Simulation summary

r2SCAN+U run on trigonal CsF6NaPu in P-31c finished: energy of formation = -3.5 eV per atom
r2SCAN run on Cs3ReH8 in I-42m finished: electron mass (in the ab plane) = 0.89 m_e, electron mass (along c) = 25 m_e
r2SCAN run on rhombohedral Ag2Al6Ca3In in R-3m (remark: metallic, and in good metals electrons carry most of the heat) finished: bulk over shear modulus = 1.62, longitudinal sound speed = 5.43 km/s, transverse sound speed = 3.16 km/s, mean sound speed = 3.51 km/s, Debye temperature = 380 K, minimum lattice thermal conductivity = 0.86 W/(m K)
r2SCAN + SOC run on monoclinic CaK2Te4Th in P2/m finished: valence spin splitting = 0.00 meV, valence spin splitting coefficient α = 0.00 eV Å, conduction spin splitting = 0.00 meV, conduction spin splitting coefficient α = 0.00 eV Å
r2SCAN+U run on monoclinic NiO12Ru2Sr6 in C2/m finished: shear modulus = 69.1 GPa, Young's modulus = 175 GPa, Poisson ratio = 0.27, density = 5.65 g/cm³, hydrostatic bulk modulus = 126 GPa, universal anisotropy index = 0.04
r2SCAN run on monoclinic MgO6Sr2Te in C2/m finished: hole mass (along b) = 1.3 m_e, hole mass (along c) = 1.5 m_e, hole mass (normal to the bc plane) = 4.8 m_e
r2SCAN+rVV10 run on rhombohedral AgBrSeSr in R-3m finished: distance to the next valence band = 0.00 eV
r2SCAN run on V6Ru5Pt in Immm finished: mean Bader basin volume (V) = 9.5 Å³, mean Bader basin volume (Ru) = 17.5 Å³, mean Bader basin volume (Pt) = 19.3 Å³
r2SCAN run on tetragonal PdPt5 in P4/mmm finished: interband ε2 (3 eV) = 10, interband ε2 (5 eV) = 4.5
r2SCAN run on tetragonal Ni8Zn in I4/mmm finished: nearest neighbours (Ni–Ni) = 2.44 Å, nearest neighbours (Ni–Zn) = 2.49 Å
r2SCAN run on tetragonal Ga2In6Sr in P4/mmm finished: nearest neighbours (Ga–Ga) = 2.49 Å, nearest neighbours (In–Ga) = 2.88 Å, nearest neighbours (In–In) = 3.24 Å, nearest neighbours (Sr–Ga) = 3.47 Å
r2SCAN+U run on LiMnInF6 in P42nm finished: site moments (Mn) = 4.25 μB